Simulation summary

the aqueous oxidation of the Si-Si bond of SiH(OH)-SiH2 in the ring SiH(OH)(SiH2)3 (a cluster model of amorphous silicon) by H2O2 (multistep oxidation in 1 M etchant with 3 extra explicit solvent waters) was studied in r2SCAN-D4/SMD//B3LYP-D4 (remark: this method missed its lab check), where its Gibbs free energy of the reactant complex relative to the separated reactants at 25 °C equals 19.8 kJ mol⁻¹, its G(adduct intermediate) − G(separated reactants) at 25 °C equals 44.5 kJ mol⁻¹, its ΔG(TS2) vs. separated reactants (Si–O forming, Si–Si and O–O breaking, 4 H transfers, 25 °C) equals 38.0 kJ mol⁻¹ and its G_rel of the product complex (25 °C, reference: infinitely separated reactants) equals -532.3 kJ mol⁻¹.
Within r2SCAN-D4/SMD//B3LYP-D4, the reaction of the HF₂⁻ anion with Si(OH)₂F–OSiH₃ (model compound for SiO₂) that cleaves the Si–O linkage in water (no added explicit water, 1 mol L⁻¹ etchant, associative reaction path) (remark: this method missed its lab check; with so few waters the separated reactants lie too high, so the etchant seems too reactive) is found to have a Gibbs free energy of the reactant complex relative to the separated reactants at 25 °C of -19.1 kJ mol⁻¹, a G(TS1) − G(separated reactants) for Si–F formation at 25 °C of 4.2 kJ mol⁻¹, a G(adduct intermediate) − G(separated reactants) at 25 °C of -12.0 kJ mol⁻¹, a ΔG‡ of the second TS (Si–O scission with H transfer, 25 °C) measured from the separated reactants of 15.6 kJ mol⁻¹ and a G_rel of the product complex (25 °C, reference: infinitely separated reactants) of -29.3 kJ mol⁻¹.
B–O bond breaking by HF₂⁻(aq) in the B(OH)₂-OSi(OH)₃ cluster model of borosilicate glass (1 M etchant, 2 more waters treated explicitly, associative channel) was studied in r2SCAN-D4/SMD//B3LYP-D4 (remark: this method missed its lab check), where its Gibbs free energy of the reactant complex relative to the separated reactants at 25 °C equals -5.1 kJ mol⁻¹, its G(TS1) − G(separated reactants) for B–F formation at 25 °C equals 32.1 kJ mol⁻¹, its G(adduct intermediate) − G(separated reactants) at 25 °C equals -1.2 kJ mol⁻¹, its ΔG‡ of the second TS (B–O scission with H transfer, 25 °C) measured from the separated reactants equals 28.5 kJ mol⁻¹ and its G_rel of the product complex (25 °C, reference: infinitely separated reactants) equals -20.2 kJ mol⁻¹.
Within LC-ωPBE-D3(BJ)/SMD//B3LYP-D4, the reaction of the HF₂⁻ anion with Sn(OH)₃–OSn(OH)₃ (model compound for SnO₂) that cleaves the Sn–O linkage in water (microsolvated by 3 extra waters, 1 mol/L etchant, metal binds the entering ligand first) (remark: this method missed its lab check; includes the metal's uptake of water; the metal may hold too few waters; forms with a further bridge, which can be much lower, were left out) is found to have a Gibbs free energy of the reactant complex relative to the separated reactants at 25 °C of -83.4 kJ mol⁻¹, a Gibbs free energy of the first transition state (Sn-F bond formation and H transfer) relative to the separated reactants at 25 °C of -64.7 kJ mol⁻¹, a Gibbs free energy of the first intermediate (bond intact, new non-water ligand on the metal) relative to the separated reactants at 25 °C of -111.0 kJ mol⁻¹, a ΔG‡(TS2) with respect to the separated reactants for Sn–F bond formation at 25 °C of -77.3 kJ mol⁻¹, a second-intermediate free energy referenced to the free reactants (bond not yet broken, entering group other than water bonded to the metal, 25 °C) of -147.9 kJ mol⁻¹ and a free energy of the third transition state (Sn-O bond breaking) with respect to the isolated reactants at 25 °C of -91.4 kJ mol⁻¹.